DFT results

| compound | symmetry | system | functional | substitutional energy [eV] |
|---|---|---|---|---|
| tetragonal Hf3Si2 | P4/mbm | antimony dopant on a silicon site, 1 in 12 | DFT-PBEsol | 1.17 |